Task: estimate the DFT-r2SCAN result for Li diffusion in bulk fcc Rh (remark: this method missed its lab check).
Answer: Qd, including any defect formation 3.46 eV

Q: What does r²SCAN with semicore states give for an O atom (bonded to 1 Ga and 3 Zn at 1.82 to 2.07 Å) in amorphous In-Ga-Zn-O (In:Ga:Zn = 1:1:2) (defect-free quenched configuration #7) (remark: such values missed their lab check; a learned potential made the glass)?
A: The electric quadrupole coupling constant C_Q of the O-17 nucleus is -2.54 MHz.

Task: estimate the binary-encounter-Bethe (BEB) theory on G0W0 levels//ωB97X-D3(BJ) result for gaseous GeCpCl3 (name: trichloro(cyclopentadienyl)germane) (remark: not checked against measurements).
Answer: electron-impact total ionization cross section (TICS) at 70 eV 24.8 Å², electron-impact total ionization cross section (TICS) at 100 eV 23.8 Å², electron-impact total ionization cross section (TICS) at 200 eV 18.4 Å², electron-impact total ionization cross section (TICS) at 500 eV 10.6 Å² and electron-impact total ionization cross section (TICS) at 1000 eV 6.34 Å²

Task: estimate the r²SCAN-D4//ωB97X-D3(BJ) result for the gas-phase protolysis Pt(CH3)2(cod) + CH3SH → Pt(CH3S)(CH3)(cod) + CH4 (cod: 1,5-cyclooctadiene) (remark: the same calculation in ωB97M-V missed its lab check on transition metals' reaction enthalpies).
Answer: ΔrH(298 K) -111.8 kJ/mol

Task: estimate the DD-r²SCAN result for the carbon-vacancy pair (C_O–V_O) in monoclinic HfO2 [P21/c] (O sites with 4 Hf ligands, mean bond length 2.20 Å, and 3 Hf ligands, mean bond length 2.08 Å, net spin moment 0 μB when the charge is +2 and 1 μB when it is +1, metastable geometry at charge +1) (remark: it has rearranged away from the named sites; one charge is never the lowest (negative U); one vibration describes it poorly; from an extrapolated curve; such barriers missed their lab check, and real ones can be far lower).
Answer: classical electron capture barrier at charge +2 from the configuration coordinate diagram 0.11 eV

Q: What does RPBE on r²SCAN geometries give for rhodium substituting for vanadium (Rh_V) in AlCV2 [P63/mmc] (remark: not checked against measurements)?
A: The dissolution energy of Rh with elemental bulk Rh and V as reference states is 1.22 eV.

Task: estimate the DFT-PBEsol result for amorphous solid Ta48N12O40 (structure obtained by quenching the liquid) (remark: not fully relaxed; a learned potential made the glass).
Answer: typical N–N nearest-neighbor distance 2.97 angstrom, typical distance from N to its nearest O neighbor 2.62 angstrom, typical distance from N to its nearest Ta neighbor 2.02 angstrom, typical O–O nearest-neighbor distance 2.55 angstrom, typical distance from O to its nearest Ta neighbor 1.99 angstrom and typical Ta–Ta nearest-neighbor distance 2.81 angstrom

Task: estimate the DFT-HSE06 result for Be on Al's site next to Be on Al's site in zinc-blende AlAs [F-43m] (in its lowest form at each charge) (remark: not checked against measurements).
Answer: relaxation volume for q = -1, EF at the VBM -20.8 Å³, relaxation volume ΔV_rel of the -1 charge state, Fermi energy at the conduction band edge -17.3 Å³, lower bound over defect orientations of the formation energy change per unit tensile biaxial strain in the (001) plane, charge -1, Fermi level at VBM 96 meV/%, (dE_f/dε_∥)_max over orientations, (001) biaxial strain, tension positive, q = -1, EF = E_VBM 116 meV/%, lowest slope of formation energy vs. tensile strain among defect orientations, uniaxial stress along [110], charge -1, Fermi level at the valence band maximum 34 meV/% and formation energy change per unit tensile strain under [110] uniaxial stress, highest value over orientations, q = -1, EF at the valence band maximum 77 meV/%

Q: What does optB86b-vdW on r²SCAN geometries give for vacancy-mediated palladium diffusion in CZr [Fm-3m] (replacing zirconium, with a zirconium-site vacancy as its partner) (remark: the same calculation in r2SCAN missed its lab check; a lower path may be missing)?
A: The diffusion activation energy at constant vacancy concentration is 1.93 eV.

Q: What does r²SCAN ΔSCF give for an In atom (neighbours O at 2.01, 2.06, 2.08, 2.16 and 2.58 Å; nearest metal Zn at 2.79 Å) in amorphous In-Ga-Zn-O (In:Ga:Zn = 2:3:1) (defect-free quenched configuration #8) (remark: not checked against measurements; a learned potential made the glass)?
A: The In 3d binding energy relative to the average for indium in the defect-free film is -0.08 eV.

Task: estimate the LAK on r²SCAN geometries result for an O atom (bonded to 1 Ga and 3 Zn; 2.81 Å from the defect) at an O vacancy (charge +2; the missing O was bonded to 4 Zn; nearest metals Zn at 1.9 Å, Zn at 2.0 Å, Zn at 2.3 Å, Zn at 2.4 Å and Ga at 2.9 Å) in a-GaZnO (Ga:Zn = 1:5) (remark: such values missed their lab check; a learned potential made the glass).
Answer: electric quadrupole coupling constant C_Q of the O-17 nucleus -1.91 MHz

Q: What does ωB97M-V/C-PCM//B3LYP-D4 give for the oxidation of the Ga–P bond in the GaP cluster model Ga(OH)2(H2O)-PH2 by H2O2 in aqueous solution (no further explicit waters, etchant at 1 mol/L, an alternative to the lowest path found, multistep oxidation) (remark: this method missed its lab check; probably too high, as this functional overestimates saddles with a long O-O bond; the metal has fewer neighbors than in many solids, so may react far more easily than its film; the metal may hold too few waters; ωB97M-V's barriers on metals are below measured ones)?
A: The free energy of activation ΔG_act (25 °C, max. rise from reactants or any prior minimum) is 98.8 kJ/mol.